Simulation summary

Task: estimate the r²SCAN result for Y3Mg2In (P4/mmm).
Answer: formation energy from the elements -0.3 eV per atom

Q: What does HSE06 give for La2ZrTaGe2 (Immm)?
A: The formation energy from the elements is -0.6 eV per atom.

Q: What does HSE06 give for ScPdAg (I4mm)?
A: The formation energy from the elements is -0.7 eV per atom.

Task: estimate the BLYP result for SrCaC2O6 (R-3).
Answer: formation energy from the elements -2.4 eV per atom

Q: What does SG4 give for Sc4C3 (I-43d)?
A: The formation energy from the elements is -0.5 eV per atom.

Q: What does SevenNet-l3i5 (machine-learned potential) give for Co4Ti3Fe (Im-3m)?
A: The formation energy from the elements is -0.4 eV per atom.

Task: estimate the r²SCAN result for Cs2RuZnC6N6 (Fm-3m).
Answer: formation energy from the elements -0.3 eV per atom

Task: estimate the r²SCAN+SOC result for Mg3Pt2PdGa3 (P-62m).
Answer: formation energy from the elements -0.7 eV per atom

Q: What does WC give for ZrNiCuAl (P-3m1)?
A: The formation energy from the elements is -0.5 eV per atom.

Q: What does PBEsol give for Zn2ZrO4 (Pbam)?
A: The formation energy from the elements is -2.2 eV per atom.

Task: estimate the SevenNet-0 (machine-learned potential) result for Ta2WSi6 (C222).
Answer: formation energy from the elements -0.5 eV per atom

Task: estimate the PBEsol result for Cs2Al2As2S (C2/m).
Answer: formation energy from the elements -0.8 eV per atom

Task: estimate the r²SCAN result for Ni2InF8 (C2/m) (remark: not the ground state; doubtful: it includes the strain energy of another functional's geometry).
Answer: formation energy from the elements -2.3 eV per atom

Q: What does vdW-DF give for Sc2RuCo3 (R-3m) (remark: doubtful: it includes the strain energy of another functional's geometry)?
A: The formation energy from the elements is -0.4 eV per atom.

Q: What does PBEsol+D3(BJ) give for Ca8N4Se (F-43m) (remark: doubtful: it includes the strain energy of another functional's geometry)?
A: The formation energy from the elements is -1.1 eV per atom.

Q: What does LDA give for Sr2NiCuAs2 (P-6m2)?
A: The formation energy from the elements is -0.8 eV per atom.

Q: What does r²SCAN give for Y3NiAg2 (P4/mmm)?
A: The formation energy from the elements is -0.3 eV per atom.

Task: estimate the SevenNet-l3i5 (machine-learned potential) result for GeTiO4 (Cc).
Answer: formation energy from the elements -2.3 eV per atom

Experimentally, Cu3N (Pm-3m) has a formation enthalpy of 17.8 kcal/mol, or 0.193 eV/atom (298 K).
Task: estimate the LDA result for Cu3N (Pm-3m).
Answer: formation energy from the elements 0.2 eV per atom

Q: What does PBEsol give for ScAlF6 (R-3)?
A: The formation energy from the elements is -3.8 eV per atom.

Q: What does MACE-MPA-0 (machine-learned potential) give for LuTaS4 (P2/c)?
A: The formation energy from the elements is -1.3 eV per atom.

Task: estimate the SCAN result for Mg2CdZnO4 (P-4m2).
Answer: formation energy from the elements -2.2 eV per atom

Task: estimate the LDA result for Cu2CdSiSTe3 (Cm).
Answer: formation energy from the elements -0.2 eV per atom

Q: What does HSE06 give for NiCu2Al (I4/mmm)?
A: The formation energy from the elements is -0.3 eV per atom.

Q: What does r²SCAN give for NaLi3Cl2I2 (C2)?
A: The formation energy from the elements is -1.8 eV per atom.

Task: estimate the PBEsol+D3 result for Al2B (P-3m1) (remark: doubtful: it includes the strain energy of another functional's geometry).
Answer: formation energy from the elements 0.0 eV per atom

Q: What does PET-OMAD-S (machine-learned potential) give for Ir2AuZn3 (Cmmm)?
A: The formation energy from the elements is -0.2 eV per atom.

Q: What does OFR2 give for MnSi2 (P4/mmm)?
A: The formation energy from the elements is -0.3 eV per atom.

Task: estimate the r²SCAN+SOC result for Ti2ReB2 (P4/mbm).
Answer: formation energy from the elements -0.9 eV per atom

Q: What does r²SCAN+SOC give for Y3CuSnS7 (P63) (remark: doubtful: it includes the strain energy of another functional's geometry)?
A: The formation energy from the elements is -1.7 eV per atom.

Task: estimate the PBEsol result for SrIrO6I (P312).
Answer: formation energy from the elements -1.2 eV per atom

Task: estimate the WC result for ZrNbSi2As2 (P4mm).
Answer: formation energy from the elements -0.8 eV per atom